compound & symmetry & system & method & volume [Å³ per atom] \\
\hline
Ti8Si5Ge3 & C2/m & - & DFT-PBE & 15.3 \\
tetragonal ordered Ba0.5Ca0.5TiO3 & I-42m & - & DFT (LDA) & 11.6 \\
V$_4$BiAgO$_{12}$ & P$\bar{1}$ & +3% uniaxial strain along [010] & DFT-PBE & 15.7 \\
Pt$_3$Ti$_2$Se$_{10}$ & P$\bar{3}$m1 & +1.2% biaxial strain in the (0001) plane & PBE+D3(BJ) & 20.8 \\